First-principles data

PBEsol ΔSCF on HSE06 geometries run on non-crystalline HfO2 layer over a non-crystalline In3GaZn2O8 underlayer, Hf atom (bonded to 6 O at 2.04 to 2.20 Å; 2.4 Å from the defect's centre; 1.3 Å into the amorphous HfO2 from the interface) at an O vacancy (charge 0; 0.7 Å into the amorphous In3GaZn2O8 from the interface) in a stack (remark: atoms' shifts narrowly missed their lab check; one small model of the interface; the frozen core made Hf's shifts 21% too large in test molecules) finished: Hf 4f chemical shift from the average binding energy in the bulk-like region of the amorphous HfO2 in the absence of the defect = -0.16 eV, Hf 4f core-level shift in the initial-state approximation, relative to the average for atoms inside the amorphous HfO2 in the absence of the defect = -0.06 eV, core-hole relaxation contribution to the Hf 4f chemical shift vs. the defect-free a-HfO2 interior average = -0.10 eV
HSE06 on r2SCAN geometries run on amorphous In-Ga-Zn oxide (In:Ga:Zn = 1:3:2), Ga atom (bonded to 4 O; to 5 O without the defect; 3.44 Å from the defect) at an O vacancy holding one H (charge -1; as H on metal; the missing O was bonded to 2 Ga and 1 Zn; nearest metals Ga at 1.5 Å, Ga at 1.6 Å, Zn at 2.0 Å, Ga at 3.5 Å and Zn at 3.5 Å) (remark: such values missed their lab check; a learned potential made the glass; metals trap two of the electrons, and in HSE06 such forms are almost never as stable as charge +1; the sign means little, as η is near 1) finished: nuclear quadrupole coupling constant C_Q of ⁷¹Ga = -20.6 MHz